Relaxed structures from a DFT study of Ru substituting for Al at the coincidence interface of NiAl(110) with two sheets of graphene

They can include metastable forms and reference structures, such as a clean host or a free molecule. Learned potentials proposed many of the starting structures, and made any amorphous part.

A periodic cell (Al63Ni64Ru), relaxed in r2SCAN+rVV10:
128
Lattice="11.4287 0 0 0 11.4287 0 0 0 11.4287" pbc="T T T"
Ni 5.716 0.007 0.009
Ni 8.567 0.007 0.008
Ni 8.568 2.849 0.008
Ni 5.718 2.85 0.008
Ni 0.005 5.72 0.006
Ni 2.849 5.72 0.007
Ni 0.006 8.566 0.007
Ni 2.85 8.566 0.007
Ru 1.427 1.428 1.429
Al 4.209 1.428 1.429
Al 7.142 1.428 1.429
Al 10.077 1.429 1.43
Al 1.428 4.214 1.429
Al 4.295 4.296 1.429
Al 7.142 4.286 1.429
Al 9.989 4.297 1.429
Al 1.427 7.143 1.429
Al 4.287 7.142 1.429
Al 7.142 7.143 1.429
Al 9.998 7.143 1.43
Al 4.295 9.989 1.429
Al 7.142 9.999 1.429
Al 9.989 9.989 1.429
Al 1.427 10.072 1.429
Ni 8.567 0.007 2.85
Ni 8.569 2.85 2.85
Ni 5.717 0.008 2.85
Ni 5.717 2.85 2.851
Ni 2.901 2.904 2.901
Ni 11.383 2.907 2.905
Ni 0.005 5.72 2.852
Ni 2.849 5.72 2.851
Ni 5.72 5.719 2.86
Ni 8.565 5.721 2.86
Ni 0.006 8.566 2.852
Ni 2.85 8.566 2.852
Ni 5.719 8.565 2.861
Ni 8.563 8.566 2.86
Ni 2.902 11.379 2.901
Ni 11.381 11.38 2.903
Al 1.427 1.428 4.208
Al 4.294 1.428 4.295
Al 7.142 1.428 4.287
Al 9.991 1.428 4.295
Al 1.428 4.296 4.296
Al 4.293 4.293 4.294
Al 7.142 4.282 4.283
Al 9.991 4.295 4.295
Al 1.427 7.143 4.288
Al 4.283 7.142 4.284
Al 7.142 7.143 4.294
Al 10.001 7.143 4.284
Al 1.427 9.989 4.296
Al 4.294 9.992 4.295
Al 7.142 10.004 4.284
Al 9.99 9.991 4.295
Ni 0.008 0.008 5.717
Ni 2.849 0.008 5.718
Ni 5.719 -0.001 5.72
Ni 8.566 -0.001 5.721
Ni 0.007 2.85 5.718
Ni 2.849 2.849 5.717
Ni 5.718 2.859 5.72
Ni 8.565 2.858 5.72
Ni 2.858 5.719 5.721
Ni 5.712 5.711 5.713
Ni 8.572 5.712 5.714
Ni 11.425 5.72 5.723
Ni 2.859 8.566 5.721
Ni 5.712 8.573 5.714
Ni 8.571 8.574 5.714
Ni 11.426 8.566 5.722
Al 1.428 1.428 7.143
Al 4.285 1.428 7.144
Al 7.142 1.429 7.144
Al 9.999 1.429 7.144
Al 1.428 4.285 7.144
Al 4.282 4.282 7.144
Al 7.142 4.291 7.144
Al 10.002 4.281 7.144
Al 1.428 7.143 7.143
Al 4.292 7.142 7.144
Al 7.142 7.143 7.144
Al 9.992 7.143 7.143
Al 1.427 10 7.143
Al 4.282 10.004 7.143
Al 7.142 9.994 7.143
Al 10.002 10.004 7.143
Ni 0.007 0.008 8.569
Ni 2.848 0.007 8.569
Ni 5.718 -0.001 8.567
Ni 0.007 2.849 8.569
Ni 2.848 2.849 8.57
Ni 5.718 2.857 8.567
Ni 8.565 2.858 8.567
Ni 2.858 5.72 8.566
Ni 5.712 5.711 8.573
Ni 8.572 5.713 8.573
Ni 11.425 5.72 8.566
Ni 2.859 8.566 8.564
Ni 5.712 8.574 8.573
Ni 8.572 8.574 8.573
Ni 11.426 8.566 8.566
Ni 8.565 11.427 8.567
Al 4.293 1.429 9.993
Al 7.142 1.429 10
Al 9.99 1.429 9.992
Al 1.428 4.296 9.991
Al 4.293 4.295 9.993
Al 7.142 4.282 10.003
Al 9.99 4.293 9.992
Al 1.428 7.143 9.999
Al 4.283 7.142 10.003
Al 7.142 7.143 9.993
Al 10.001 7.143 10.002
Al 1.427 9.989 9.991
Al 4.293 9.991 9.992
Al 7.142 10.004 10.004
Al 9.991 9.992 9.993
Al 1.428 1.429 10.079
Ni 2.902 2.905 11.385
Ni 11.382 2.908 11.385
Ni 5.721 5.72 11.427
Ni 8.565 5.72 11.426
Ni 5.719 8.565 11.427
Ni 8.564 8.566 11.427
Ni 2.901 11.379 11.383
Ni 11.383 11.381 11.385

A periodic cell (Al53C80Ni54Ru), relaxed in r2SCAN+rVV10 with the first 58 atoms held:
188
Lattice="8.5725 0 0 0 12.1234 0 -4.1205 0 20.717" pbc="T T T"
C -2.242 1.199 15.523
C -0.816 1.199 15.523
C 2.044 1.199 15.521
C 3.47 1.199 15.521
C -2.959 2.412 15.52
C -0.099 2.412 15.523
C 1.327 2.412 15.523
C 4.187 2.412 15.52
C -2.242 3.624 15.518
C -0.817 3.624 15.521
C 2.045 3.624 15.52
C 3.47 3.624 15.517
C -2.959 4.836 15.518
C -0.098 4.836 15.52
C 1.327 4.836 15.518
C 4.188 4.836 15.517
C -2.242 6.049 15.521
C -0.816 6.049 15.519
C 2.044 6.049 15.517
C 3.47 6.049 15.518
C -2.959 7.262 15.518
C -0.098 7.261 15.52
C 1.327 7.261 15.518
C 4.188 7.262 15.517
C -2.242 8.473 15.518
C -0.817 8.473 15.521
C 2.045 8.473 15.52
C 3.47 8.473 15.517
C -2.959 9.685 15.52
C -0.099 9.686 15.523
C 1.327 9.686 15.523
C 4.187 9.686 15.52
C -2.242 10.898 15.523
C -0.816 10.898 15.523
C 2.044 10.899 15.521
C 3.47 10.899 15.521
C -2.96 12.11 15.522
C -0.098 12.11 15.523
C 1.327 12.11 15.521
C 4.188 12.11 15.52
Al -2.02 2.006 19.077
Al 0.838 2.009 19.075
Al 3.696 2.007 19.075
Al -2.019 6.049 19.073
Al 0.839 6.049 19.079
Al 3.695 6.049 19.073
Al -2.02 10.091 19.077
Al 0.838 10.088 19.075
Al 3.696 10.09 19.075
Ni -3.449 4.03 19.255
Ni -0.593 4.028 19.253
Ni 2.267 4.027 19.254
Ni -3.449 8.068 19.255
Ni -0.593 8.07 19.253
Ni 2.267 8.07 19.254
Ni -3.45 12.11 19.255
Ni -0.588 12.11 19.254
Ni 2.263 12.11 19.255
Al 4.955 4.027 0.449
Al 7.819 4.026 0.45
Al 4.955 8.07 0.449
Ni 0.674 2.009 0.478
Ni 3.528 2.009 0.478
Ni 6.386 2.008 0.476
Al 2.1 4.028 0.451
Ni 0.672 6.049 0.468
Ni 3.529 6.048 0.469
Ni 6.387 6.048 0.47
Al 2.101 8.069 0.451
Al 7.818 8.07 0.45
Ni 0.673 10.089 0.478
Ni 3.528 10.088 0.478
Ni 6.387 10.089 0.476
Al 2.101 12.11 0.452
Al 4.957 12.11 0.454
Al 7.816 12.11 0.453
Al 2.1 2.012 2.492
Al 4.955 2.004 2.485
Al 7.818 2.004 2.485
Ni 0.679 4.025 2.473
Ni 3.522 4.025 2.474
Ni 6.386 4.019 2.452
Al 2.1 6.048 2.481
Al 4.965 6.049 2.47
Al 7.808 6.048 2.47
Ni 0.679 8.072 2.474
Ni 3.522 8.071 2.473
Ni 6.387 8.078 2.452
Al 2.1 10.084 2.492
Al 4.955 10.093 2.485
Al 7.818 10.093 2.485
Ni 0.677 12.11 2.476
Ni 3.523 12.11 2.476
Ni 6.387 12.11 2.473
Ni 0.68 2.017 4.51
Ni 3.521 2.018 4.511
Ni 6.387 1.989 4.511
Al -0.771 4.019 4.486
Al 4.972 4.019 4.486
Ni 0.622 6.048 4.463
Ni 3.579 6.048 4.463
Ni 6.387 6.048 4.504
Al -0.771 8.078 4.486
Al 4.971 8.078 4.486
Ni 0.68 10.079 4.511
Ni 3.521 10.079 4.51
Ni 6.386 10.107 4.511
Al -0.745 12.11 4.502
Al 2.1 12.11 4.504
Al 4.946 12.11 4.502
Al 2.1 4.083 4.561
Al 2.101 8.013 4.561
Al -0.761 1.996 6.533
Al 2.1 2.009 6.528
Al 4.962 1.996 6.533
Ni 0.597 3.998 6.511
Ni 3.603 3.999 6.511
Ni 6.386 4.025 6.51
Al -0.742 6.048 6.506
Al 4.943 6.048 6.506
Ni 0.598 8.097 6.511
Ni 3.603 8.098 6.511
Ni 6.387 8.071 6.511
Al -0.761 10.1 6.533
Al 2.101 10.088 6.528
Al 4.962 10.1 6.533
Ni 0.678 12.109 6.519
Ni 3.523 12.11 6.519
Ni 6.387 12.11 6.509
Ru 2.1 6.048 6.554
Ni 0.676 2.01 8.449
Ni 3.524 2.011 8.449
Ni 6.387 6.048 8.44
Ni 0.677 10.085 8.449
Ni 3.525 10.086 8.449
Ni 6.386 1.994 8.453
Al 2.1 4.074 8.513
Ni 0.557 6.049 8.463
Ni 3.643 6.048 8.463
Al 2.101 8.023 8.513
Ni 6.386 10.102 8.453
Al -0.753 12.11 8.628
Al 2.1 12.11 8.636
Al 4.954 12.11 8.629
Al -0.774 4.014 8.65
Al 4.975 4.014 8.651
Al -0.774 8.082 8.651
Al 4.975 8.082 8.65
C -0.822 1.206 12.181
C 0.602 1.206 12.176
C 3.464 1.206 12.176
C 4.888 1.206 12.18
C -1.542 2.418 12.18
C 1.321 2.418 12.173
C 2.745 2.418 12.173
C 5.607 2.418 12.18
C -0.823 3.631 12.175
C 0.602 3.63 12.171
C 3.464 3.63 12.172
C 4.888 3.631 12.175
C -1.541 4.844 12.179
C 1.321 4.843 12.165
C 2.745 4.843 12.165
C 5.607 4.844 12.179
C -0.822 6.055 12.178
C 0.601 6.055 12.167
C 3.465 6.055 12.166
C 4.888 6.055 12.178
C -1.541 7.267 12.179
C 1.321 7.268 12.166
C 2.745 7.268 12.165
C 5.607 7.267 12.179
C -0.823 8.48 12.175
C 0.602 8.48 12.171
C 3.464 8.48 12.172
C 4.888 8.48 12.175
C -1.542 9.693 12.18
C 1.321 9.692 12.173
C 2.745 9.692 12.173
C 5.607 9.693 12.18
C -0.822 10.904 12.181
C 0.602 10.904 12.176
C 3.464 10.904 12.177
C 4.888 10.904 12.181
C -1.541 12.117 12.182
C 1.32 12.117 12.176
C 2.745 12.117 12.175
C 5.607 12.117 12.182

A periodic cell (Al53C80Ni54Ru), relaxed in r2SCAN+rVV10 with the first 58 atoms held:
188
Lattice="8.5725 0 0 0 12.1234 0 -4.1205 0 20.717" pbc="T T T"
C -2.242 1.199 15.523
C -0.816 1.199 15.523
C 2.044 1.199 15.521
C 3.47 1.199 15.521
C -2.959 2.412 15.52
C -0.099 2.412 15.523
C 1.327 2.412 15.523
C 4.187 2.412 15.52
C -2.242 3.624 15.518
C -0.817 3.624 15.521
C 2.045 3.624 15.52
C 3.47 3.624 15.517
C -2.959 4.836 15.518
C -0.098 4.836 15.52
C 1.327 4.836 15.518
C 4.188 4.836 15.517
C -2.242 6.049 15.521
C -0.816 6.049 15.519
C 2.044 6.049 15.517
C 3.47 6.049 15.518
C -2.959 7.262 15.518
C -0.098 7.261 15.52
C 1.327 7.261 15.518
C 4.188 7.262 15.517
C -2.242 8.473 15.518
C -0.817 8.473 15.521
C 2.045 8.473 15.52
C 3.47 8.473 15.517
C -2.959 9.685 15.52
C -0.099 9.686 15.523
C 1.327 9.686 15.523
C 4.187 9.686 15.52
C -2.242 10.898 15.523
C -0.816 10.898 15.523
C 2.044 10.899 15.521
C 3.47 10.899 15.521
C -2.96 12.11 15.522
C -0.098 12.11 15.523
C 1.327 12.11 15.521
C 4.188 12.11 15.52
Al -2.02 2.006 19.077
Al 0.838 2.009 19.075
Al 3.696 2.007 19.075
Al -2.019 6.049 19.073
Al 0.839 6.049 19.079
Al 3.695 6.049 19.073
Al -2.02 10.091 19.077
Al 0.838 10.088 19.075
Al 3.696 10.09 19.075
Ni -3.449 4.03 19.255
Ni -0.593 4.028 19.253
Ni 2.267 4.027 19.254
Ni -3.449 8.068 19.255
Ni -0.593 8.07 19.253
Ni 2.267 8.07 19.254
Ni -3.45 12.11 19.255
Ni -0.588 12.11 19.254
Ni 2.263 12.11 19.255
Al 2.098 4.027 0.45
Al 4.961 4.027 0.449
Al 2.098 8.071 0.45
Al 4.961 8.07 0.449
Ni 0.67 2.008 0.478
Ni 3.529 2.008 0.476
Ni 6.388 2.009 0.478
Al 7.815 4.028 0.451
Ni 0.672 6.049 0.468
Ni 3.529 6.049 0.47
Ni 6.387 6.049 0.469
Al 7.815 8.069 0.451
Ni 0.669 10.089 0.478
Ni 3.53 10.089 0.476
Ni 6.388 10.088 0.478
Al 2.1 12.11 0.452
Al 4.959 12.11 0.454
Al 7.815 12.11 0.452
Al 2.098 2.004 2.484
Al 4.961 2.004 2.484
Al 7.815 2.013 2.491
Ni 0.664 4.025 2.473
Ni 3.529 4.019 2.452
Ni 6.394 4.026 2.472
Al 2.108 6.049 2.47
Al 4.95 6.048 2.47
Al 7.816 6.049 2.481
Ni 0.664 8.072 2.472
Ni 3.529 8.078 2.452
Ni 6.394 8.072 2.473
Al 2.098 10.093 2.484
Al 4.961 10.093 2.485
Al 7.815 10.085 2.491
Ni 0.666 12.11 2.475
Ni 3.529 12.11 2.472
Ni 6.392 12.11 2.476
Ni 0.663 2.018 4.51
Ni 3.529 1.99 4.51
Ni 6.395 2.017 4.51
Al 2.114 4.02 4.485
Al 4.945 4.019 4.485
Ni 0.721 6.048 4.463
Ni 3.529 6.049 4.504
Ni 6.337 6.049 4.463
Al 2.114 8.078 4.486
Al 4.944 8.078 4.485
Ni 0.663 10.08 4.51
Ni 3.529 10.107 4.51
Ni 6.395 10.08 4.511
Al -0.757 12.111 4.504
Al 2.089 12.111 4.501
Al 4.969 12.111 4.501
Al -0.758 4.083 4.558
Al -0.757 8.014 4.558
Al -0.758 2.009 6.528
Al 2.105 1.998 6.532
Al 4.953 1.998 6.532
Ni 0.743 4 6.509
Ni 3.529 4.027 6.509
Ni 6.314 3.999 6.51
Al 2.085 6.049 6.508
Al 4.972 6.049 6.506
Ni 0.743 8.099 6.51
Ni 3.53 8.072 6.509
Ni 6.315 8.098 6.51
Al -0.756 10.089 6.528
Al 2.105 10.1 6.531
Al 4.953 10.1 6.532
Ni 0.667 12.111 6.518
Ni 3.529 12.111 6.508
Ni 6.391 12.11 6.517
Ru -0.757 6.049 6.552
Ni 0.669 2.012 8.448
Ni 6.389 2.014 8.447
Ni 3.531 6.049 8.441
Ni 0.67 10.087 8.448
Ni 6.39 10.084 8.447
Ni 3.528 1.993 8.453
Al -0.758 4.071 8.516
Ni 0.779 6.048 8.462
Ni 6.276 6.05 8.459
Al -0.757 8.027 8.516
Ni 3.528 10.105 8.453
Al 2.118 4.018 8.645
Al 4.941 4.016 8.649
Al 2.117 8.08 8.645
Al 4.941 8.083 8.649
Al -0.759 12.111 8.63
Al 2.095 12.111 8.632
Al 4.964 12.11 8.628
C -1.576 0.027 12.179
C 1.285 0.027 12.176
C 2.71 0.027 12.176
C 5.572 0.027 12.18
C -0.857 1.24 12.178
C 0.567 1.24 12.175
C 3.429 1.24 12.178
C 4.853 1.24 12.18
C -1.577 2.452 12.176
C 1.286 2.452 12.176
C 2.71 2.452 12.178
C 5.572 2.452 12.178
C -0.858 3.664 12.172
C 0.567 3.664 12.174
C 3.429 3.664 12.178
C 4.853 3.664 12.177
C -1.576 4.877 12.173
C 1.286 4.877 12.173
C 2.71 4.877 12.176
C 5.572 4.877 12.178
C -0.857 6.089 12.172
C 0.567 6.089 12.17
C 3.429 6.089 12.177
C 4.853 6.089 12.181
C -1.576 7.301 12.173
C 1.286 7.301 12.173
C 2.71 7.301 12.176
C 5.572 7.301 12.178
C -0.858 8.514 12.173
C 0.567 8.514 12.174
C 3.429 8.514 12.178
C 4.853 8.514 12.177
C -1.577 9.726 12.176
C 1.286 9.726 12.176
C 2.71 9.726 12.178
C 5.572 9.726 12.179
C -0.857 10.938 12.178
C 0.567 10.938 12.176
C 3.429 10.938 12.178
C 4.853 10.938 12.18

A periodic cell (Al53C80Ni54Ru), relaxed in r2SCAN+rVV10 with the first 58 atoms held:
188
Lattice="8.5725 0 0 0 12.1234 0 -4.1205 0 20.717" pbc="T T T"
C -2.242 1.199 15.523
C -0.816 1.199 15.523
C 2.044 1.199 15.521
C 3.47 1.199 15.521
C -2.959 2.412 15.52
C -0.099 2.412 15.523
C 1.327 2.412 15.523
C 4.187 2.412 15.52
C -2.242 3.624 15.518
C -0.817 3.624 15.521
C 2.045 3.624 15.52
C 3.47 3.624 15.517
C -2.959 4.836 15.518
C -0.098 4.836 15.52
C 1.327 4.836 15.518
C 4.188 4.836 15.517
C -2.242 6.049 15.521
C -0.816 6.049 15.519
C 2.044 6.049 15.517
C 3.47 6.049 15.518
C -2.959 7.262 15.518
C -0.098 7.261 15.52
C 1.327 7.261 15.518
C 4.188 7.262 15.517
C -2.242 8.473 15.518
C -0.817 8.473 15.521
C 2.045 8.473 15.52
C 3.47 8.473 15.517
C -2.959 9.685 15.52
C -0.099 9.686 15.523
C 1.327 9.686 15.523
C 4.187 9.686 15.52
C -2.242 10.898 15.523
C -0.816 10.898 15.523
C 2.044 10.899 15.521
C 3.47 10.899 15.521
C -2.96 12.11 15.522
C -0.098 12.11 15.523
C 1.327 12.11 15.521
C 4.188 12.11 15.52
Al -2.02 2.006 19.077
Al 0.838 2.009 19.075
Al 3.696 2.007 19.075
Al -2.019 6.049 19.073
Al 0.839 6.049 19.079
Al 3.695 6.049 19.073
Al -2.02 10.091 19.077
Al 0.838 10.088 19.075
Al 3.696 10.09 19.075
Ni -3.449 4.03 19.255
Ni -0.593 4.028 19.253
Ni 2.267 4.027 19.254
Ni -3.449 8.068 19.255
Ni -0.593 8.07 19.253
Ni 2.267 8.07 19.254
Ni -3.45 12.11 19.255
Ni -0.588 12.11 19.254
Ni 2.263 12.11 19.255
Al 2.104 4.026 0.45
Al 7.813 4.027 0.45
Al 2.104 8.071 0.45
Al 7.812 8.071 0.45
Ni 0.671 2.008 0.476
Ni 3.532 2.009 0.478
Ni 6.385 2.009 0.478
Al 4.958 4.028 0.451
Ni 0.672 6.049 0.469
Ni 3.529 6.049 0.468
Ni 6.388 6.048 0.468
Al 4.958 8.069 0.451
Ni 0.672 10.089 0.476
Ni 3.532 10.088 0.478
Ni 6.385 10.088 0.478
Al 2.102 12.11 0.453
Al 4.958 12.11 0.454
Al 7.814 12.11 0.453
Al 2.104 2.004 2.485
Al 4.958 2.013 2.492
Al 7.813 2.004 2.485
Ni 0.672 4.019 2.452
Ni 3.537 4.026 2.473
Ni 6.379 4.025 2.474
Al 2.093 6.048 2.47
Al 4.958 6.049 2.481
Al 7.823 6.049 2.47
Ni 0.672 8.079 2.452
Ni 3.537 8.072 2.474
Ni 6.379 8.071 2.473
Al 2.104 10.093 2.485
Al 4.958 10.084 2.492
Al 7.813 10.093 2.485
Ni 0.672 12.11 2.472
Ni 3.535 12.11 2.476
Ni 6.381 12.11 2.476
Ni 0.672 1.99 4.511
Ni 3.538 2.018 4.511
Ni 6.378 2.018 4.512
Al -0.743 4.019 4.486
Al 2.087 4.019 4.486
Ni 0.672 6.048 4.503
Ni 3.479 6.049 4.462
Ni 6.438 6.048 4.462
Al -0.743 8.078 4.486
Al 2.087 8.078 4.486
Ni 0.672 10.107 4.511
Ni 3.538 10.079 4.512
Ni 6.378 10.08 4.511
Al -0.768 12.11 4.502
Al 2.113 12.11 4.502
Al 4.958 12.11 4.505
Al 4.958 4.084 4.561
Al 4.959 8.013 4.561
Al -0.751 1.997 6.533
Al 2.096 1.997 6.533
Al 4.957 2.009 6.529
Ni 0.671 4.026 6.51
Ni 3.455 3.999 6.511
Ni 6.461 3.999 6.512
Al -0.771 6.049 6.505
Al 2.115 6.048 6.506
Ni 0.672 8.071 6.51
Ni 3.456 8.098 6.511
Ni 6.462 8.098 6.512
Al -0.751 10.1 6.533
Al 2.096 10.1 6.533
Al 4.959 10.088 6.529
Ni 0.673 12.11 6.509
Ni 3.535 12.11 6.519
Ni 6.381 12.111 6.518
Ru 4.959 6.048 6.552
Ni 3.532 2.011 8.449
Ni 6.383 2.014 8.448
Ni 0.669 6.048 8.442
Ni 3.532 10.086 8.449
Ni 6.384 10.084 8.448
Ni 0.674 1.992 8.455
Al 4.958 4.073 8.515
Ni 3.419 6.049 8.46
Ni 6.501 6.048 8.458
Al 4.959 8.024 8.515
Ni 0.674 10.105 8.455
Al 2.084 4.018 8.646
Al 2.083 8.08 8.647
Al -0.763 12.11 8.629
Al 2.107 12.11 8.633
Al 4.96 12.11 8.633
Al -0.739 4.014 8.652
Al -0.739 8.082 8.65
C -1.533 0.011 12.183
C 1.328 0.011 12.181
C 2.753 0.011 12.179
C 5.614 0.011 12.183
C -0.815 1.223 12.184
C 0.609 1.223 12.181
C 3.472 1.223 12.18
C 4.896 1.223 12.181
C -1.534 2.435 12.181
C 1.329 2.435 12.181
C 2.753 2.435 12.18
C 5.615 2.435 12.18
C -0.815 3.648 12.18
C 0.61 3.647 12.18
C 3.471 3.647 12.178
C 4.896 3.647 12.175
C -1.533 4.861 12.18
C 1.328 4.86 12.179
C 2.753 4.86 12.176
C 5.615 4.86 12.175
C -0.815 6.072 12.183
C 0.609 6.072 12.179
C 3.472 6.072 12.174
C 4.895 6.072 12.174
C -1.534 7.284 12.18
C 1.328 7.284 12.179
C 2.753 7.285 12.176
C 5.614 7.284 12.176
C -0.815 8.497 12.18
C 0.61 8.497 12.181
C 3.471 8.497 12.178
C 4.896 8.497 12.176
C -1.534 9.71 12.181
C 1.329 9.709 12.181
C 2.753 9.709 12.181
C 5.615 9.71 12.18
C -0.815 10.921 12.184
C 0.609 10.921 12.182
C 3.471 10.921 12.18
C 4.896 10.921 12.181

A periodic cell (Al53C80Ni54Ru), relaxed in r2SCAN+rVV10 with the first 58 atoms held:
188
Lattice="8.5725 0 0 0 12.1234 0 -4.1205 0 20.717" pbc="T T T"
C -2.242 1.199 15.523
C -0.816 1.199 15.523
C 2.044 1.199 15.521
C 3.47 1.199 15.521
C -2.959 2.412 15.52
C -0.099 2.412 15.523
C 1.327 2.412 15.523
C 4.187 2.412 15.52
C -2.242 3.624 15.518
C -0.817 3.624 15.521
C 2.045 3.624 15.52
C 3.47 3.624 15.517
C -2.959 4.836 15.518
C -0.098 4.836 15.52
C 1.327 4.836 15.518
C 4.188 4.836 15.517
C -2.242 6.049 15.521
C -0.816 6.049 15.519
C 2.044 6.049 15.517
C 3.47 6.049 15.518
C -2.959 7.262 15.518
C -0.098 7.261 15.52
C 1.327 7.261 15.518
C 4.188 7.262 15.517
C -2.242 8.473 15.518
C -0.817 8.473 15.521
C 2.045 8.473 15.52
C 3.47 8.473 15.517
C -2.959 9.685 15.52
C -0.099 9.686 15.523
C 1.327 9.686 15.523
C 4.187 9.686 15.52
C -2.242 10.898 15.523
C -0.816 10.898 15.523
C 2.044 10.899 15.521
C 3.47 10.899 15.521
C -2.96 12.11 15.522
C -0.098 12.11 15.523
C 1.327 12.11 15.521
C 4.188 12.11 15.52
Al -2.02 2.006 19.077
Al 0.838 2.009 19.075
Al 3.696 2.007 19.075
Al -2.019 6.049 19.073
Al 0.839 6.049 19.079
Al 3.695 6.049 19.073
Al -2.02 10.091 19.077
Al 0.838 10.088 19.075
Al 3.696 10.09 19.075
Ni -3.449 4.03 19.255
Ni -0.593 4.028 19.253
Ni 2.267 4.027 19.254
Ni -3.449 8.068 19.255
Ni -0.593 8.07 19.253
Ni 2.267 8.07 19.254
Ni -3.45 12.11 19.255
Ni -0.588 12.11 19.254
Ni 2.263 12.11 19.255
Al 2.098 8.068 0.45
Al 4.961 8.067 0.449
Al 2.098 12.111 0.449
Ni 0.67 2.006 0.478
Ni 3.53 2.006 0.476
Ni 6.388 2.006 0.478
Al 2.1 4.027 0.453
Al 4.959 4.028 0.452
Al 7.816 4.028 0.453
Ni 0.67 6.049 0.477
Ni 3.528 6.049 0.476
Ni 6.39 6.049 0.478
Al 7.816 8.069 0.451
Ni 0.672 10.089 0.469
Ni 3.53 10.089 0.471
Ni 6.386 10.089 0.469
Al 4.961 12.111 0.451
Al 7.815 12.11 0.451
Al 2.098 2.01 2.484
Al 4.961 2.01 2.485
Al 7.816 2.001 2.492
Ni 0.666 4.027 2.476
Ni 3.529 4.027 2.471
Ni 6.392 4.027 2.475
Al 2.098 6.044 2.485
Al 4.961 6.044 2.484
Al 7.816 6.053 2.491
Ni 0.665 8.066 2.473
Ni 3.529 8.059 2.452
Ni 6.394 8.066 2.472
Al 2.108 10.089 2.47
Al 4.951 10.088 2.471
Al 7.816 10.089 2.481
Ni 0.664 12.111 2.472
Ni 3.529 12.118 2.453
Ni 6.395 12.112 2.474
Ni 0.663 1.996 4.51
Ni 3.529 2.023 4.51
Ni 6.396 1.995 4.511
Al -0.757 4.026 4.504
Al 2.089 4.026 4.501
Al 4.97 4.026 4.501
Ni 3.529 6.029 4.51
Ni 0.664 6.057 4.511
Ni 6.396 6.056 4.509
Al 2.114 8.059 4.486
Al 4.945 8.059 4.486
Ni 0.721 10.088 4.463
Ni 3.529 10.088 4.505
Ni 6.338 10.088 4.465
Al 2.114 12.117 4.486
Al 4.944 12.117 4.486
Al -0.757 8.122 4.559
Al -0.756 12.053 4.559
Ni 0.746 0.014 6.511
Ni 6.315 0.013 6.51
Al -0.755 2.004 6.528
Al 2.106 2.016 6.532
Al 4.953 2.015 6.532
Ni 0.666 4.026 6.518
Ni 3.53 4.026 6.508
Ni 6.392 4.025 6.518
Al -0.758 6.048 6.527
Al 2.106 6.036 6.533
Al 4.954 6.036 6.531
Ni 0.744 8.038 6.51
Ni 6.314 8.039 6.51
Ni 3.529 8.065 6.509
Al 2.085 10.087 6.507
Al 4.973 10.087 6.507
Ni 3.529 12.11 6.51
Ru -0.755 10.088 6.554
Ni 0.671 2 8.449
Ni 6.391 2.002 8.447
Ni 6.39 6.05 8.446
Ni 0.665 6.05 8.448
Ni 3.528 10.088 8.441
Ni 3.528 2.018 8.453
Ni 3.533 6.032 8.453
Al -0.757 8.111 8.516
Ni 0.785 10.086 8.463
Ni 6.276 10.086 8.46
Al -0.757 12.063 8.514
Al -0.757 4.024 8.634
Al 2.096 4.028 8.626
Al 4.963 4.024 8.631
Al 2.118 8.052 8.646
Al 4.941 8.055 8.649
Al 4.943 12.12 8.648
Al 2.118 12.12 8.651
C -1.54 0.014 12.175
C 1.321 0.014 12.172
C 2.746 0.013 12.175
C 5.607 0.013 12.179
C -0.822 1.226 12.176
C 0.602 1.226 12.174
C 3.465 1.226 12.178
C 4.889 1.226 12.18
C -1.541 2.438 12.176
C 1.322 2.438 12.177
C 2.746 2.438 12.178
C 5.608 2.438 12.179
C -0.822 3.651 12.175
C 0.603 3.65 12.176
C 3.464 3.65 12.179
C 4.889 3.65 12.177
C -1.54 4.863 12.176
C 1.321 4.863 12.175
C 2.746 4.863 12.175
C 5.608 4.863 12.178
C -0.821 6.075 12.175
C 0.602 6.075 12.171
C 3.465 6.075 12.175
C 4.889 6.075 12.179
C -1.54 7.287 12.173
C 1.321 7.287 12.172
C 2.746 7.287 12.174
C 5.608 7.287 12.177
C -0.822 8.5 12.169
C 0.603 8.5 12.171
C 3.464 8.5 12.177
C 4.889 8.5 12.176
C -1.541 9.713 12.171
C 1.322 9.712 12.173
C 2.746 9.712 12.177
C 5.608 9.713 12.178
C -0.822 10.924 12.171
C 0.603 10.924 12.17
C 3.465 10.924 12.178
C 4.889 10.924 12.181
